DFT-LDA run on Zr3IrCoNiAl3 (P-62m) (remark: doubtful: it includes the strain energy of another functional's geometry) finished: energy relative to the P-6 order = 0.843 meV/atom
HSE06 hybrid DFT run on hexagonal Sc₆CuTeSe (P-62c, no. 190) (remark: doubtful: it includes the strain energy of another functional's geometry) finished: energy relative to the P-6 order = 5.039 meV/atom